HISS run on strontium peroxide (SrO₂), (100)-oriented slab, around 10 Å in thickness finished: electron affinity = 1.0 eV
MS-PBEl run on CaMg2AsSb (P3m1), (11-20) surface, 6.7 Å film finished: electron affinity = 3.2 eV
GGA-PBEsol run on SrNa₂O₂ (P3̄m1, #164), (112̄0) facet, 5.6 Å thick film finished: electron affinity = 2.0 eV
HSE run on AlSiO₃, (101̄0)-oriented slab, thickness t ≈ 8 Å (ordered-cell indices), Te substitution at the outermost O sites finished: electron affinity = 2.6 eV
r²SCAN run on OsFrF₆ (R3̄, #148), (112̄0) facet, 8.1 Å thick film finished: electron affinity = 5.1 eV
HSE12s run on SnPb₄Se₄Te (Cm, #8), (010) facet, 4.3 Å thick film finished: electron affinity = 3.2 eV
HSE run on Zn₅SSe₃Te (R3m, #160), (112̄0) facet, 6.0 Å thick film finished: electron affinity = 3.3 eV
HSE run on Zn2SiO4 (I-42m), (100) surface, 4.7 Å film finished: electron affinity = 4.4 eV
HSE12 run on Zn₃Se₂Te (Cc, #9), (010) facet, 6.1 Å thick film finished: electron affinity = 3.2 eV
HSE run on Al₅P₃Sb₂ (Imm2, #44), (100) facet, 8.1 Å thick film finished: electron affinity = 4.0 eV
HSE run on Li3NbO4 (I4/mmm), (100) surface, 8.2 Å film finished: electron affinity = 2.7 eV
mTASK run on Mo₂Nb₂O₁₁ (R3̄m, #166), two-dimensional structure, number of layers: 1 finished: electron affinity = 5.7 eV
r2SCAN+D3(BJ) run on AuYSrSe₃ (P2₁/m, #11), (010) facet, 4.1 Å thick film finished: electron affinity = 3.6 eV
GGA-PBEsol run on rock-salt lead polonide, (110) facet, 11.6 Å thick film finished: electron affinity = 4.4 eV
GGA-PBEsol run on AuCsSe₂S (C2/c, #15), (001) facet, 3.5 Å thick film finished: electron affinity = 2.9 eV
mBEEF run on CoCl3, sheet finished: electron affinity = 5.6 eV